{"formula": "third transition state in the aqueous cleavage of the B-N bond of B(NH2)2-NHB(NH2)2 (a cluster model of boron nitride) by F⁻", "case": "3 further explicit waters, etchant at 1 mol/L, associative path; at this point: B-N breaks", "xc": "ωB97M-V/SMD//B3LYP-D4", "WBI of the B–N bond to the leaving group": 0.23, "IAO charge on the central B atom [e]": 0.88, "leaving N atom charge (IAO) [e]": -0.79}
{"formula": "Ge(100)-2×1 surface saturated with H–Ge–Ge–OH dimers, all oriented the same way within a row", "case": "N atom (in C6H18N3Zr; bonded to 2 C and Zr; one of 3 alike) of the adsorbed product of the step O-H* + Zr(NMe2)4 → O-Zr(NMe2)3* + HNMe2, coverage 0.78 × 10¹⁴ cm⁻²", "xc": "PBEsol ΔSCF on r2SCAN+rVV10 geometries", "remark": "its lab check passed, but had no case like this; the product may have lower forms", "E_B(N 1s) (adsorbate-free surface E_vac = 0, calibrated to one experimental line) [eV]": 402.71}
{"formula": "clean wz-ZnO(10-10) surface", "case": "ordered monolayer of the thiol C11H24S (R-SH → RS* + H*, R = undecyl, H* on a surface anion), coverage 2.98 molecules nm⁻², 1 per surface cell", "xc": "rev-vdW-DF2", "remark": "this kind of calculation missed its lab check; such changes were mostly too negative", "work function shift ΔΦ on coating (vacuum-level step, excluding band bending) [eV]": -1.15}
{"formula": "Nb4N3", "sg": "I4/mmm, #139", "case": "Sn-for-N substitution (Sn_N), most stable of the symmetry-inequivalent sites", "xc": "optB86b-vdW on r2SCAN geometries", "remark": "not checked against measurements", "heat of solution of tin (references: bulk Sn, N2) [eV]": 9.74}
{"formula": "Ti(OiPr)4 adsorbed on bare In0.5Ga0.5As(110)", "case": "0.51 intact molecules per nm²", "xc": "rev-vdW-DF2//r2SCAN+rVV10", "remark": "the same calculation in r2SCAN+rVV10 missed its lab check; the alloy is an ordered stand-in", "binding energy to the surface (negative if bound) [eV]": -1.38}
{"formula": "ZnInGaO4", "sg": "R3m", "case": "Be on Ga's site, ordered model, charge +1, no free-carrier scattering, 1e20 defects/cm³, averaged over directions", "xc": "PBEsol (partly with r2SCAN force constants) + T-matrix and Boltzmann transport", "remark": "the same calculation in r2SCAN missed its lab check on dopants that give free carriers; the defect's scattering is probably a little low; the real, disordered material conducts heat much less well; probably a little high, from the phonon mesh", "reduction in lattice thermal conductivity at 300 K [%]": 24, "additional thermal resistivity at 300 K [m K/kW]": 14}
{"formula": "HfSiO4", "sg": "I41/amd", "case": "Y on Hf's site next to a vacancy of O, in its lowest form at each charge", "xc": "HSE06", "remark": "not checked against measurements", "lowest eigenvalue of the elastic dipole tensor in charge state +1, with the Fermi level at the VBM (positive for lattice expansion) [eV]": 5.7, "intermediate principal component of the defect elastic dipole in charge state +1, Fermi energy at the valence-band maximum, positive for a defect that expands the host [eV]": 11.3, "largest principal value of the elastic dipole tensor in charge state +1 with the Fermi level at the VBM (positive for lattice expansion) [eV]": 19.7}
{"formula": "fluorinated monoclinic HfO2(-111), with 18.3 F per nm²", "case": "one impact of a neutral 35 eV Ar atom, incident along the normal, aimed at a point 0.1 Å from the highest atom, which is F, on a line that passes 0.08 Å from F 1.8 Å above the top and 0.69 Å from Hf at the top, slab at 0 K, depths below the host's highest atom, negative above it", "xc": "r2SCAN molecular dynamics", "remark": "the total energy wasn't well conserved; one trajectory, not a mean", "instantaneous projectile kinetic energy (t = 82.7 fs) [eV]": 0.24, "instantaneous projectile kinetic energy (t = 124 fs) [eV]": 0.25, "instantaneous projectile kinetic energy (t = 166 fs) [eV]": 0.24}
{"formula": "rutile TiO2", "sg": "P42/mnm", "case": "Pt on Ti's site, net spin 1 μB at charge +1 and 0 μB at charge 0", "xc": "HISS", "remark": "the carrier changes its orbital on the way; depends on the cell's size; the host also self-traps holes; from an extrapolated curve; such barriers missed their lab check, and real ones can be far lower", "hole capture barrier E_b (classical, CCD, initial charge state q = 0) [eV]": 0.00}
{"formula": "incoming H atom adsorbed on Ir(111) with 2.9 PF3 per nm² already on the surface", "case": "slab cell with a surface area of 1.03 nm²", "xc": "rev-vdW-DF2", "remark": "this method missed its lab check on clean surfaces", "formation energy referenced to gas-phase H2 [eV]": -0.47, "change in adsorption energy relative to the clean surface (positive = weaker binding) [eV]": 0.03}
{"formula": "B-niobium pentoxide", "sg": "C2/c, #15", "case": "Re-for-Nb substitution (Re_Nb)", "xc": "r2SCAN with HSE06 band edges", "remark": "such peaks were too low in GaN", "luminescence band maximum for radiative capture of a hole by the defect with charge +1 [eV]": 1.88}
{"formula": "As DB [one Al, one Ga, one In back-bonded] near the Al2O3/As-terminated In0.5Ga0.5As(001) interface", "case": "1.1 Å into the In0.5Ga0.5As from interface 1, the upper As-terminated (001) face of In0.5Ga0.5As against Al2O3, total charge 0, reaction: As-H + H2O → As-OH + H2", "xc": "RPBE", "remark": "one path at one site in one model; an end point may not be fully relaxed; may include a change elsewhere in the stack; not checked against measurements", "reactant-state energy measured from the neutral passivated site and a gas-phase H2O molecule at infinite separation [eV]": 0.93}
{"formula": "scission of the Si-N bond of Si(OH)3-NHSiH3 (a Si3N4 model cluster) by HF2⁻ in aqueous solution", "case": "4 additional explicit water molecules, 1 M etchant, associative mechanism", "xc": "ωB97M-V/C-PCM//B3LYP-D4", "remark": "this method missed its lab check", "Gibbs free energy change from the separated reactants to the product complex at 25 °C [kJ mol⁻¹]": -35.8}
{"formula": "cubic yttrium oxide", "case": "Hf-for-Y substitution next to a F-for-O substitution (Hf_Y–F_O), most stable configuration of each charge state", "xc": "HSE06", "remark": "the pair may not be bound; not checked against measurements", "ΔE_f (q = +2, E_F = E_VBM) at a hydrostatic volume change ΔV/V_0 = -1.5% [meV]": -67, "ΔE_f (q = +2, E_F = E_VBM) at a hydrostatic volume change ΔV/V_0 = +1.5% [meV]": 62, "formation energy shift for q = +2 at E_F = E_V under -2% in-plane biaxial strain on (001), energetically preferred orientation [meV]": -55, "formation energy shift for q = +2 at E_F = E_V under +2% in-plane biaxial strain on (001), energetically preferred orientation [meV]": 168, "strain-induced shift in formation energy for the lowest-energy defect orientation, uniaxial stress along [110], -1% strain, q = +2, E_F = E_VBM [meV]": -12, "strain-induced shift in formation energy for the lowest-energy defect orientation, uniaxial stress along [110], +1% strain, q = +2, E_F = E_VBM [meV]": 21}
{"formula": "β-Si3N4 (0001) facet functionalized with OH at 6.0/nm² and NH at 6.0/nm²", "case": "Zr atom (in C12H33N4Zr; bonded to 4 N, and to O of the surface) of reacted Zr(NEtMe)4 (turned into C12H33N4Zr (with H from the slab, on O)), coverage 0.67 × 10¹⁴ cm⁻²", "xc": "r2SCAN ΔSCF on r2SCAN+rVV10 geometries", "remark": "not checked against measurements; the surface is metastable, as it has a lower form; other products may be lower; less sure for a transition metal in a compound", "core-level Zr 3d5/2 binding-energy shift (relative to Zr bonded to 4 N in gaseous Zr(NEtMe)4) [eV]": 0.55, "initial-state part of the Zr 3d5/2 shift (relative to Zr bonded to 4 N in gaseous Zr(NEtMe)4) [eV]": 1.32, "final-state (screening) part of the Zr 3d5/2 shift (relative to Zr bonded to 4 N in gaseous Zr(NEtMe)4) [eV]": -0.77}
{"formula": "Ag/W(110) (single adatom, 1.5% biaxial tensile strain)", "xc": "PBEsol", "remark": "not checked against measurements", "hopping barrier along the easiest diffusion direction [eV]": 0.227}
{"formula": "ZnTe (zinc telluride)", "sg": "F-43m, #216", "case": "Al-for-Zn substitution next to an Al-for-Zn substitution (Al_Zn–Al_Zn), most stable configuration of each charge state", "xc": "HSE06", "remark": "not checked against measurements", "Ω_rel at q = 0 [Å^3]": 6.1, "biaxial strain coefficient of the defect formation energy ((001) plane, tensile positive), lowest value over all orientations, charge state 0 [meV/%]": -28, "biaxial strain coefficient of the defect formation energy ((001) plane, tensile positive), highest value over all orientations, charge state 0 [meV/%]": 5, "minimum ∂E_form/∂ε over orientations, uniaxial tension along [110] with lateral relaxation, charge state 0 [meV/%]": -29, "strain sensitivity of the defect formation energy under [110] uniaxial tensile stress, signed maximum over orientations (q = 0) [meV/%]": 9}
{"formula": "SiH2Cl–H bond-breaking step SiH3Cl* → SiH2Cl* + H* on Si-terminated CoSi2(111) with 1.3 iPr-amd nm⁻² preadsorbed", "case": "1.49 nm² cell, iPr-amd: N,N'-diisopropylacetamidinate", "xc": "harmonic transition-state theory on rev-vdW-DF2", "remark": "this method missed its lab check on clean surfaces' barriers; any barrier to entering the layer is left out; DFT didn't follow the whole path", "log10 of the reactive sticking coefficient at 300 °C, neglecting site blocking by the layer": -5.0}
{"formula": "a-Ga-Zn-O (cation ratio Ga:Zn = 5:1)", "case": "Ga atom (with a share of the trapped electrons; neighbours O at 1.89, 1.90 and 1.93 Å; nearest metal Ga at 2.63 Å; 1.65 Å from the defect) at an O vacancy (charge 0; the missing O was bonded to 3 Ga; nearest metals Ga at 1.6 Å, Ga at 1.7 Å, Ga at 2.3 Å, Ga at 3.2 Å and Ga at 3.3 Å)", "xc": "r2SCAN ΔSCF", "remark": "not checked against measurements; a learned potential made the glass; includes a lasting rearrangement of the glass", "E_B(Ga 2p) − ⟨E_B(Ga 2p, defect-free film)⟩ [eV]": -0.31}
{"formula": "clean (001)-oriented C54 TiSi2 surface", "case": "surface Ti atom (bonded to 8 Si, and to Cl of the adsorbate; level with the adsorbate-free surface's top heavy atom; one of 3 alike) beside reacted SiMeCl3 (split into CH3Cl2Si (on Si and Ti) and Cl (on Ti)), coverage 0.64 × 10¹⁴ cm⁻²", "xc": "RPBE ΔSCF on r2SCAN+rVV10 geometries", "remark": "its lab check passed, but had no case like this; the thin slab distorts; the surface is metastable, as it has a lower form; other products may be lower", "Ti 2p3/2 binding energy shift relative to the substrate peak [eV]": 0.54}
{"formula": "the gas-phase abstraction Ru(cod)(CO)3 + NH2 → Ru(cyclo[CH2CH2CHCHCH2CHCHCH])(CO)3 + NH3", "case": "cod: 1,5-cyclooctadiene", "xc": "PBE0-D3(BJ)//ωB97X-D3(BJ)", "remark": "the same calculation in ωB97M-V missed its lab check on transition metals' reaction enthalpies", "enthalpy change from reactants to products at 298 K [kJ mol⁻¹]": -91.9}
{"formula": "SiO2 on Si(001)", "case": "Si atom (bonded to 4 Si at 2.34 to 2.37 Å; 4.4 Å from the defect's centre; 2.4 Å into the Si from the interface) at P on Si's site with added H (charge 0; 3.2 Å into the Si from the interface) in a stack", "xc": "HSE06 ΔSCF", "remark": "atoms' shifts narrowly missed their lab check; one small model of the interface; the frozen core made Si's shifts 12% too large in test molecules", "BE(Si 2p) − mean BE(Si 2p inside defect-free Si) [eV]": -0.20}
{"formula": "ion-pair production in the gas phase (e + Co(CF3)(CO)4 → Co(CO)4⁺ + CF3⁻ + e)", "xc": "r2SCAN-D4//ωB97X-D3(BJ)", "remark": "not checked against measurements; a ground state's spin is unsure", "thermodynamic energy threshold E_thr at 0 K [eV]": 8.69}
{"formula": "a-Ga-Zn-O (cation ratio Ga:Zn = 2:1)", "case": "O atom (bonded to 2 Ga and 1 Zn at 1.85 to 1.96 Å), quenched structure 7, no defects", "xc": "LAK on r2SCAN geometries", "remark": "such values missed their lab check; a learned potential made the glass", "oxygen-17 quadrupolar coupling C_Q [MHz]": 5.48}
{"formula": "a-In-Zn-O (cation ratio In:Zn = 5:1)", "case": "Zn atom (bonded to 4 O; 3.80 Å from the defect) at an O vacancy (charge +2; the missing O was bonded to 3 In; nearest metals In at 2.3 Å, In at 2.5 Å, In at 3.2 Å, In at 3.6 Å and In at 3.7 Å)", "xc": "r2SCAN", "remark": "not checked against measurements; a learned potential made the glass; includes a lasting rearrangement of the glass; without the cell's charged background, about 0.2 eV higher per unit of positive charge; with the core hole its sign may differ", "Zn 1s XPS binding energy shift (initial-state approximation) referenced to the mean of all Zn sites in the defect-free film [eV]": -0.33, "initial-state Zn 1s core-level binding energy shift relative to the same atom in the defect-free structure [eV]": -0.04}
{"formula": "fluorinated (-111) facet of m-ZrO2 carrying 18.0 F per square nanometre", "case": "ligand transfer F* + AlCl(CH3)2 → Cl* + AlF(CH3)2, which hands Cl to a top Zr atom (originally bonded to 5 F and 3 O; already with 2 Cl in place of as many F), 1.33 nm² slab cell", "xc": "RPBE//r2SCAN+rVV10", "remark": "not checked against measurements; the ligand ends on another atom; the starting surface has a lower form; the surface is metastable, as it has a lower form", "reaction energy from the separated reactants to the separated products [eV]": 0.26, "ΔE_des of the gaseous product [eV]": -0.12}
{"formula": "corundum (alumina)", "case": "C-for-Al substitution (C_Al), spin magnetic moments of 1 and 0 μB in charge states 0 and -1, respectively", "xc": "DD-r2SCAN + one-dimensional multiphonon theory with HSE06 coupling", "remark": "it has rearranged away from the named sites; other routes probably dominate; such values missed their lab check badly, and real capture can be far faster", "σ_p(T = 300 K) for direct multiphonon capture of a hole at a defect of charge -1 [cm²]": 1.1e-24}
{"formula": "first transition state for acid hydrolysis with H3O⁺ of the GeO2 cluster model Ge(OH)3-OGe(OH)3 at its Ge-O bond, in water", "case": "4 further explicit waters, etchant at 1 mol/L, associative path; at this point: Ge-O forms", "xc": "B3LYP-D4/C-PCM", "interatomic distance r(Ge-O) for the bond to the departing group [Å]": 1.780, "unsigned wavenumber of the imaginary mode [cm^-1]": 75, "length of the forming Ge–O bond [Å]": 2.498, "angle between the incoming and leaving groups at the reaction center [degrees]": 80}
{"formula": "bond scission in MoN(PF3)3* to give MoN(PF3)2* and PF3* on a β-Mo2N(001) slab terminated by Mo and N atoms", "xc": "RPBE//rev-vdW-DF2", "remark": "the program warned about an electronic state", "E_TS − E_IS, with the adsorbed reactant as initial state [eV]": 0.57}
{"formula": "amorphous Al2O3 between W(110) electrodes with 6.2 more O per nm²", "case": "Al atom (bonded to 4 O at 1.75 to 1.88 Å and 1 H at 1.80 Å; bonded to the added H; 2.8 Å into the amorphous Al2O3 from the electrode's outer plane) at H on O's site (1.5 Å into the amorphous Al2O3 from the electrode's outer plane) in a stack", "xc": "LAK ΔSCF on r2SCAN geometries", "remark": "atoms' shifts narrowly missed their lab check; one small model of the interface; the stack has a lower, rebuilt form; includes a wider rearrangement of the stack; atoms move off their sites; the shift's zero is unsure by a few tenths of an eV; the frozen core made Al's shifts 12% off in test molecules", "Al 2p BE shift (reference: mean peak position in defect-free amorphous Al2O3, 3–5.5 Å from the metal) [eV]": -0.78}
{"formula": "a-Hf2Si2O5N2", "case": "one He atom, at one cell's bottleneck, in a ring of 2 Hf, 6 Si, 1 N and 7 O atoms, centred 1.97 Å from the nearest atom of the undisturbed glass, closest contact He to O 2.19 Å", "xc": "transition-state theory on r2SCAN+rVV10", "remark": "not checked against measurements; a learned potential made the glass; uncertain by an order of magnitude or more; a real film may be far more permeable", "log10(P in mol/m/s/Pa) for the given cell, dilute-gas regime, 25 °C": -24.1, "log10(P in mol/m/s/Pa) for the given cell, dilute-gas regime, 200 °C": -20.1, "log10(P in mol/m/s/Pa) for the given cell, dilute-gas regime, 400 °C": -18.1, "log10(P in mol/m/s/Pa) for the given cell, dilute-gas regime, 900 °C": -16.0}
{"formula": "a single Ti adatom on monolayer WS2 under 1.5% of biaxial tension", "xc": "transition-state theory on r2SCAN+rVV10", "remark": "this method missed its lab check on barriers", "hopping rate per path in the easiest direction at 25 °C [s⁻¹]": 280000, "hopping rate per path in the easiest direction at 100 °C [s⁻¹]": 9.9e+06, "hopping rate per path in the easiest direction at 250 °C [s⁻¹]": 5.7e+08, "hopping rate per path in the easiest direction at 400 °C [s⁻¹]": 5.4e+09}